First-principles data

- BaSr2Ag6 (P6/mmm, hexagonal): PET-OMat-S (machine-learned potential) formation energy -0.30 eV per atom
- MgPt2In (P4/mmm, tetragonal), Pb at the In position, substitution level 1/8: SG4 density of states within about 0.4 eV of the Fermi level 0.301 states/eV per atom